Calculations on tetragonal BaO₂ (space group I4/mmm) with r²SCAN+rVV10 yield a calculated band gap of 2.6 eV.

With DFT (PBEsol), we obtain for orthorhombic C₂UW (space group Pnma) a Hubbard-I f-to-conduction-band excitation energy of 2.6 eV.

Calculations on tetragonal Hf₂O₆Zr (space group P4₂/nmc) with DD-r²SCANH with spin-orbit coupling yield a calculated band gap of 6.8 eV.

With r2SCAN meta-GGA, we obtain for Mg2Rh4Sn3 (space group R-3m) a volume per atom of 17 Å³ per atom.

Calculations on orthorhombic Ag₂Cs₃O₄ (space group Cmcm) (compare: mixture) with RPBE against the same mixture yield an E_RPBE(compound) − E_RPBE(competing-phase mixture) of 77 meV per atom.

Calculations on monoclinic Nb₂Se₃ (space group P2₁/m) with r2SCAN meta-GGA yield an E_form of -1.0 eV/atom.

Calculations on ThPtIn (space group Pnma) with r2SCAN meta-GGA yield a volume per atom of 24 Å³ per atom.

With PBEsol+DMFT at 600 K with U = 5 eV, we obtain for cubic O₄Ru₂Zn (space group Fd3̄m) (u: 5.0, double counting: following, kelvin: 600) a percentage of magnetic-ion-derived states at the poorer edge of the DMFT gap E_g, reported as 0 if E_g is zero or set by a wide band of 0.0 %.

With r2SCAN meta-GGA, we obtain for Y2V2O7 (space group Fd-3m) (remark: the magnetic order is undecided) a maximum on-site magnetic moment of 0.81 μ_B.

Calculations on Fe7Ir8 (space group P-3m1) with r2SCAN meta-GGA yield an E_form of -0.1 eV/atom.

Calculations on tetragonal MoO₆Sr₂V (space group I4/m) with r²SCAN+U yield a volume per atom of 12 Å³ per atom.

With r2SCAN meta-GGA, we obtain for Ac3Au3Sb4 (space group I-43d) a D_calc of 10.23 g cm⁻³ and an atomization energy per atom of 4.18 eV/atom.